DFT results

Calculations on CH3O adsorbed on (10-11)-oriented ε-TaN terminated by nitrogen atoms with rev-vdW-DF2 yield a shortest bond from adsorbate O to surface Ta of 2.08 Å, a C-H bond length within the adsorbate of 1.10 Å and a C-O bond length within the adsorbate of 1.44 Å.
With r²SCAN+rVV10, we obtain for NO adsorbed on bare Ta(110) (coverage 0.81 per nm², intact) (remark: at best metastable, as a reacted form is lower in r2SCAN+rVV10) a shortest bond from adsorbate O to surface Ta of 2.22 Å, a shortest bond from adsorbate N to surface Ta of 2.02 Å and a largest change in N-O bond length on adsorption of 0.282 Å.
With r²SCAN+rVV10, we obtain for oxygen adatom on the clean TaC (100) surface (coverage of 0.78 nm⁻²) (remark: a bond of the surface opens) a shortest bond from adsorbate O to surface Ta of 1.73 Å.